DFT results

HSE06 hybrid DFT gives a free-standing 2D crystal of Pb<sub>3</sub>CdSSe<sub>3</sub> in Imm2 (1 layer thick) (remark: doubtful) an electron affinity of 3.14 eV. TM gives ZrTiAg(001) surface in P4/nmm (9.3 Å slab) an average DOS within approximately ±0.2 eV of the Fermi level of 1.229 states/eV per atom.